PbZnSSe (space group No. 186), (10-10) surface plane, 3.4 Å thick by r2SCAN -> surface energy γ 0.29 J m⁻²